Y3Cu4Si2 in C2/m, (001)-oriented surface, t_film = 7.7 Å by HISS => D(E) averaged from about 0.2 eV below to about 0.2 eV above E_F 0.356 states/eV per atom
Pt3Pd7 in C2/m by HSEsol => D(E) averaged from about 0.2 eV below to about 0.2 eV above E_F 1.284 states/eV per atom
ScAgZn2 in F-43m, (110)-oriented surface, t_film = 6.8 Å by r2SCAN+SOC => D(E) averaged from about 0.2 eV below to about 0.2 eV above E_F 0.557 states/eV per atom
BaCuSn2 in Cmcm, (001)-oriented surface, t_film = 9.2 Å by MS-PBEl => D(E) averaged from about 0.2 eV below to about 0.2 eV above E_F 0.534 states/eV per atom
HfNbSn in I4/mmm by vdW-DF-cx => D(E) averaged from about 0.2 eV below to about 0.2 eV above E_F 0.535 states/eV per atom
MgLa2Ga2, (100) surface slab, thickness ≈ 8 Å, indices referred to the ordered cell by vdW-DF-cx => D(E) averaged from about 0.2 eV below to about 0.2 eV above E_F 0.893 states/eV per atom
NbW2S5Te in Cm, two-dimensional crystal, 1 monolayer by mBEEF => D(E) averaged from about 0.2 eV below to about 0.2 eV above E_F 0.347 states/eV per atom
Ti2AgAl3 in P3m1 by HSE12s => D(E) averaged from about 0.2 eV below to about 0.2 eV above E_F 0.476 states/eV per atom